Task: estimate the HISS result for In on Al's site near the interface of Al2O3 on As-terminated In0.5Ga0.5As(001) (a-Al$_{2}$O$_{3}$, 5.1 Å from interface 1 = upper As-terminated In$_{0.5}$Ga$_{0.5}$As(001) surface in contact with Al$_{2}$O$_{3}$, 5×O coordination) (remark: one site in one model; includes a wider rearrangement of the stack; not converged with the cell's size; the same calculation in HSE06 missed its lab check).
Answer: effective correlation energy U_eff at charge state -1 -1.02 eV

Task: estimate the HISS result for an O vacancy near the interface of Hf0.5Zr0.5O2/SiO2 on Si(001) (0.6 Å into the amorphous SiO2 from interface 2, the first interface of SiO2 with Hf0.5Zr0.5O2, at a site bonded to 2 Si) (remark: one site in one model; the carrier is trapped on other atoms nearby; not converged with the cell's size; the same calculation in HSE06 missed its lab check).
Answer: effective correlation energy U_eff at charge state +1 -2.96 eV

Task: estimate the HSE06 result for interstitial Zn near the interface of amorphous SiO2 on amorphous InGaZnO4 (model 2) (3.9 Å into the amorphous SiO2 from interface 2, bonded to 3 O at charge +2, unbonded at charge 0) (remark: one site in one model; not converged with the cell's size; its depth differs with its charge; this method missed its lab check).
Answer: effective correlation energy U_eff at charge state +1 -0.68 eV

Q: What does HISS give for an interstitial O2 molecule in amorphous Ga-Zn oxide (Ga:Zn = 5:1) (at a site beside a void where it rests at charge 0 as a triplet O2 molecule, with O bonded to no metal, and O bonded to no metal) (remark: a learned potential made the glass; not checked against measurements, and a related check on crystals missed; one site in one model)?
A: The U_eff is 0.09 eV.

Q: What does HSE06 give for a phosphorus vacancy near the interface of Al$_{2}$O$_{3}$ with the In-terminated (001) surface of InP (interface 1 (Al$_{2}$O$_{3}$ on the upper cation-terminated (001) face of InP), 8.0 Å into InP, bonded to 4 In) (remark: one site in one model; this method missed its lab check)?
A: The effective correlation energy U_eff at charge state 0 is -0.13 eV.

Q: What does HSE06 give for a near-interface V_O for SiO$_{2}$ on polar 4H-SiC faces, model 3 (0.8 Å from interface 1 on the amorphous SiO$_{2}$ side, Si-face (0001) 4H-SiC/SiO$_{2}$ interface, bonded to 2 Si atoms) (remark: one site in one model; the carrier is trapped on other atoms nearby; this method missed its lab check)?
A: The effective correlation energy U_eff at charge state 0 is 4.61 eV.

Q: What does TASK give for La on Hf's site near the interface of monoclinic HfO2(001) on amorphous SiO2 (0.9 Å into the monoclinic HfO2 from interface 2, at a site bonded to 7 O) (remark: one site in one model; involves a charge at which the stack's own anions bond to each other; the same calculation in HSE06 missed its lab check)?
A: The effective correlation energy U_eff at charge state 0 is 0.15 eV.

Q: What does HISS give for Cu_Ga defect near the interface between amorphous Al$_{2}$O$_{3}$ and the amorphous InGa$_{3}$Zn$_{2}$O$_{8}$ beneath it (layer: amorphous InGa$_{3}$Zn$_{2}$O$_{8}$, distance from interface 1: 0.4 Å, bonded atoms: 4 O) (remark: one site in one model; includes a wider rearrangement of the stack)?
A: The effective correlation energy U_eff at charge state 0 is -0.24 eV.

Task: estimate the TASK result for an As vacancy near the pseudomorphic In$_{0.5}$Ga$_{0.5}$As/InP(001) interface (6.6 Å into In$_{0.5}$Ga$_{0.5}$As from interface no. 1, site having 2 Ga and 2 In atoms as bonding partners) (remark: one site in one model; the same calculation in HSE06 missed its lab check).
Answer: effective correlation energy U_eff at charge state +2 -0.53 eV and effective correlation energy U_eff at charge state +1 1.46 eV

Q: What does HSE06 give for missing O atom near the interface of amorphous La$_{2}$O$_{3}$ with amorphous HfO$_{2}$ (layer: amorphous HfO$_{2}$, distance from interface 2: 2.2 Å, bonded atoms: 4 Hf) (remark: one site in one model; this method missed its lab check)?
A: The effective correlation energy U_eff at charge state 0 is 0.86 eV and the effective correlation energy U_eff at charge state -1 is 0.00 eV.

Q: What does HSE06 give for interstitial H near the Si(111)/Si$_{3}$N$_{4}$ interface (2.4 Å from interface 2 into the Si, q = +1: bonded to 1 Si, q = -1: bonded to 1 Si) (remark: one site in one model; this method missed its lab check)?
A: The effective correlation energy U_eff at charge state 0 is -0.73 eV.

Task: estimate the TASK result for Sn substituting for Si near the interface between Si$_{4}$O$_{5}$N$_{2}$ and Si(001) (a-Si$_{4}$O$_{5}$N$_{2}$ side, 1.2 Å from interface 2, local coordination 1 N + 3 O) (remark: one site in one model; includes a wider rearrangement of the stack; the same calculation in HSE06 missed its lab check).
Answer: effective correlation energy U_eff at charge state -1 -2.19 eV

Q: What does TASK give for near-interface Ga vacancy in a pseudomorphic Al$_{0.5}$Ga$_{0.5}$N/GaN(0001) heterostructure (3.5 Å into the Al$_{0.5}$Ga$_{0.5}$N from interface 2, the N-face (000$\bar{1}$) of GaN against Al$_{0.5}$Ga$_{0.5}$N, site bonded to 4 N) (remark: one site in one model; a broken-symmetry spin state; the same calculation in HSE06 missed its lab check)?
A: The effective correlation energy U_eff at charge state 0 is 0.84 eV.

Task: estimate the TASK result for interstitial H near the Ge(110)/GeO$_{2}$ interface (on the a-GeO$_{2}$ side, 0.9 Å from interface 2, bonds to O: 1 at charge +1, 1 at charge -1) (remark: one site in one model; includes a wider rearrangement of the stack; the H stays a proton, with its electrons on the stack's own atoms; the same calculation in HSE06 missed its lab check).
Answer: effective correlation energy U_eff at charge state 0 -0.52 eV